Calculated properties

When monoclinic Ag<sub>2</sub>Cr<sub>2</sub>SiS<sub>6</sub> [C2/m] is calculated with MS1 (remark: not the ground state), the magnetic moment is 0.55 μB/atom.

When the (101) facet of tetragonal Ti<sub>5</sub>Co<sub>3</sub>Al<sub>2</sub> [P4/mmm] (d<sub>slab</sub> = 11.3 Å) is calculated with r2SCAN (remark: doubtful: two programs disagree under PBEsol), the magnetic moment is 0.36 μB/atom.